## orthorhombic La-In-Sn compound La2InSn2 (space group Immm)
r2SCAN meta-GGA results
E_f: -0.8 eV atom⁻¹

## rhombohedral Ti-Ru-Rh-Sn compound Ti3Ru2Rh2Sn4 (space group R-3m)
r2SCAN meta-GGA results
magnetization M: 0.0 μ_B/atom

## trigonal sodium cadmium molybdenum fluoride NaCdMoF6 (space group P312)
r2SCAN+U results
remark: the magnetic order is undecided
largest site-resolved magnetic moment: 1.77 Bohr magnetons
saturation magnetization: 0.00 T
ferromagnetic stabilization energy relative to the lowest competing magnetic order: 0.0 meV per magnetic atom

## Cs2ThO3 (space group Cmc21)
r2SCAN+rVV10 results
magnetization M: 0.0 μ_B/atom